Simulation summary

compound; system; method; remark; energy barrier for permeation from the gas phase to the highest saddle point on the most favourable path through the glass [eV]; overall diffusion barrier along the optimal minimum-energy path (MEP) through the glass, referenced to the lowest-energy site [eV]
amorphous SiO2 of low density; one HF molecule, at one cell's bottleneck, in a ring of 11 Si and 11 O atoms, centred 2.4 Å from the nearest atom of the undisturbed glass, closest contact H to O 1.67 Å; rev-vdW-DF2 on r2SCAN+rVV10 geometries; "not checked against measurements; the glass is a bond-switching model; one of the path's saddles is unconfirmed, so the barrier may be too low"; -0.09; 0.33